r2SCAN gives tetragonal SrCuIrGe2 (I-4m2, tetragonal) a phonon-limited in-plane resistivity ρ_ab at 300 K of 24.83 μΩ-cm, a phonon-limited electrical resistivity ρ_c at 300 K of 28.71 μΩ-cm, a total EPC strength λ of 0.513 and a mean free path of electrons at 300 K of 5.544 nm.